Computed values

We ran DFT (r2SCAN) on Y2HfTiN2O4 (space group #5) and found that its volume is 12.3 Å³/atom.

We ran MS0 on Ba2AgAuO4 (space group #12) (remark: doubtful) and found that its mean electron effective mass is 0.63 m_e.